DFT results

crystal  space group  method  magnetization M [μ_B/atom]
PdV2Se6  C2/m  r²SCAN+rVV10  0.0